Calculated properties

r2SCAN+rVV10 with HSE06 band edges gives a nitrogen vacancy in Cd(CH$_4$N$_2$S)$_2$(SCN)$_2$·2H$_2$O [P-1] (site 2i at 0.31 0.15 0.08) a zero phonon line (hole capture at charge 0) of 2.41 eV, a relaxation energy (hole capture at charge 0) of 0.87 eV, a mean phonon energy (hole capture at charge 0) of 98 meV, a classical barrier to nonradiative capture (hole capture at charge 0) of 0.67 eV, an emission peak if radiative (hole capture at charge 0) of 1.53 eV and an emission width at 300 K (hole capture at charge 0) of 0.71 eV.

r2SCAN predicts that the (111) surface of B2 RuZr [Pm-3m] (outermost layer Ru, subsurface Zr) has a work function of 4.01 eV.

r2SCAN with HSE06 band edges predicts that a lithium interstitial in ferroelectric lithium metatantalate [R3c] (in the growth that favours it most) (remark: further charges may be stable) has a formation energy with Fermi level at valence band top (charge +1) of -3.59 eV.

HSE06 predicts that the (100) surface of AgZrO(AsO4) [C2/c] (ending in O over O and AgZrOAs, from the bulk band edges) has an ionization energy of 7.39 eV.

HSE06 predicts that the (100) surface of BaP8 [P-1] (ending in P over P, from the bulk band edges) has an ionization energy of 4.89 eV.

r2SCAN gives a single phosphorus impurity atom in GaMnGe [P4/nmm] (remark: it replaces Ge) a heat of solution at saturation of 0.52 eV and a change of volume of -2.4 Å³ per solute atom.

r2SCAN+rVV10 predicts that the (101) surface of TaFeTe$_3$ [P2$_1$/m] (outermost layer Te, subsurface Te and Ta) has an outer atoms move out from slab middle (Te) of -0.18 Å.

HSE06 gives a beryllium–zinc defect pair (Be$_{In}$–Zn$_{In}$) in zincblende indium monophosphide (remark: the host may rearrange around Be_In–Zn_In(0)) a binding energy (positive if they attract) (Fermi level at the valence band's top) of 0.46 eV and a binding energy (positive if they attract) (between neutral defects) of 0.46 eV.